Calculated properties

harmonic transition-state theory on optB88-vdW//rev-vdW-DF2 run on reaction Rh(acac)(cod)* → Rh(cod)* + acac* on Rh(111) precovered with 11.4 Al per nm², 1.57 nm² cell, acac: acetylacetonate, cod: 1,5-cyclooctadiene (remark: the same calculation in rev-vdW-DF2 missed its lab check on clean surfaces' barriers; the layer has a lower arrangement that the search missed; the search may have missed a lower arrangement of the layer; may be too fast, as any rise to the separated fragments isn't counted) finished: log10 of the reaction probability per collision from the gas (300 °C) = 0.0
DFT (PBEsol) run on Ru(0001) covered by a quarter monolayer of hcp-hollow O in a (2×2) structure, band of the rock of CH3 bonded to three Ru (the higher in wavenumber of 2 such; one mode per cell) at the reacting site after the step AlMe3 → AlMe2* + Me*, 1.0 nm² cell (remark: such values missed their lab check in r2SCAN+rVV10; the product may have lower forms) finished: harmonic wavenumber = 676 cm-1
DFT (r2SCAN) run on amorphous In-Ga-Zn oxide (In:Ga:Zn = 3:2:1), O atom (bonded to 1 In, 1 Ga and 1 Zn; 2.93 Å from the defect) at an O vacancy holding one H (charge +1; as H on metal; the missing O was bonded to 1 In, 1 Ga and 2 Zn; nearest metals In at 2.0 Å, Zn at 2.1 Å, Zn at 2.3 Å, Ga at 2.5 Å and In at 3.6 Å) (remark: such values missed their lab check; a learned potential made the glass; includes a lasting rearrangement of the glass) finished: quadrupole coupling C_Q of ¹⁷O = 4.43 MHz, field-gradient asymmetry η = 0.88
HISS run on diamond cubic silicon, platinum–carbon complex (Pt(Si)–C(i)), net spin 1 μB at charge +1 and 0 μB at charge 0, in a metastable form at charge +1 (remark: the same atoms are lower as another defect; the spin is unsure; such values missed their lab check) finished: emission width at 0 K (electron capture at charge +1) = 0.12 eV
hybrid DFT (HSE06) run on 2H-aluminum nitride, aluminum-site strontium, charge +2, spin 3/2, about Cs symmetry, nucleus: Al with 4 N at 1.84 to 1.91 Å, 1.91 Å from the atom with the most spin, mean of 4 alike (remark: the ground state is unsure; the sign means little, as η is near 1) finished: quadrupole coupling eQVzz/h of ²⁷Al = -6.62 MHz, field-gradient asymmetry η = 0.99
HSE06 ΔSCF on r²SCAN geometries run on HfZrO4 (Pc), Mg on Hf's site next to Ta on Hf's site, polar orthorhombic phase, Hf and Zr in alternate (001) planes, charge -1, atom: Ta with 7 O at 1.87 to 2.25 Å, part of the defect (remark: such values missed their lab check, which had only other elements; the frozen core may make Ta's shifts 10 to 20% too large) finished: core-level Ta 4f binding-energy shift (relative to Ta on Hf's site at charge +1) = -0.43 eV
rev-vdW-DF2 run on an adatom of H on free-standing monolayer TiS3 (remark: depends on the cell's size; a carrier spreads over the cell; the same atoms are lower as another defect; not checked against measurements) finished: binding energy of the free neutral atom to the sheet (positive if bound) = 1.73 eV
hybrid DFT (HSE06) run on monoclinic HfO2 (P21/c), Ba on Hf's site next to interstitial Cu, charge 0, spin 1/2, about C1 symmetry, nucleus: O with 1 Cu at 1.93 Å and 3 Hf at 2.13 to 2.21 Å, 1.93 Å from the atom with the most spin finished: net p spin on the atom (in its PAW sphere) = 0.082 electrons
PBEsol ΔSCF on r²SCAN+rVV10 geometries run on In0.5Ga0.5As(110) (clean surface), O atom (bonded to Ru, and to As and In of the surface) of intact adsorbed RuO4, coverage 0.69 per nm² (remark: its lab check passed, but had no case like this; the alloy is an ordered stand-in; a bond of the surface opens; less sure, as electrons probably drifted into a level that the hole pulls down) finished: core-level O 1s binding energy (from the vacuum level of the adsorbate-free surface, calibrated to one measured line) = 536.03 eV
r²SCAN+rVV10 run on Sr-substituted SrZrO3 perovskite (1 Sr replacing Zr, 1 O vacancy, 8-f.u. cell), lowest arrangement found, stress-free, space group P1, pseudocubic axes a ≤ b ≤ c (remark: not checked against measurements) finished: lattice constant a = 4.102 Å, lattice constant b = 4.135 Å, lattice constant c = 4.163 Å, volume per formula unit = 70.61 Å³, mean bond angle at the anions that join octahedra = 153.9 degrees, largest deviation of a cell angle from 90° = 0.6 degrees
one-shot HSE06 on r²SCAN+rVV10 orbitals and geometries run on free-standing (010) slab of polar orthorhombic (Pca21) ZrO2 with 6 cation layers, polar axis c, 2×1 cell, bare, doped with 2 Y for Zr and 1 O vacancy per 54 Å² cell, dopants in the outermost cation layer (remark: not checked against measurements; the k-mesh can miss a band edge) finished: ionisation energy (face near the dopants) = 7.24 eV, ionisation energy (far face) = 8.76 eV, electron affinity (face near the dopants) = 2.30 eV, electron affinity (far face) = 3.82 eV, calculated band gap (counting any surface states) = 4.94 eV
DFT (r2SCAN) run on Ti_Al at the Al-terminated θ-CuAl2(001)/TiN(001) coincidence interface, one solute atom per 0.72 nm², matched at 1:4 surface cells, rotated by 0°, TiN strained by 0.3% and 0.3% (remark: not checked against measurements; an idealized interface, with no sites tried inside the TiN) finished: free-surface segregation energy from a substitutional site in bulk CuAl2 (negative if bound) (solute on the TiN fracture surface) = 3.39 eV